First-principles data

r2SCAN+rVV10 predicts that CrUS4 [No. 10] has a convex hull distance ΔE_hull of 75 meV per atom, an atomisation energy per atom of 4.96 eV atom⁻¹, a volumetric mass density of 5.15 g/cm^3 and a SOC-corrected formation energy of -1.304 eV atom⁻¹.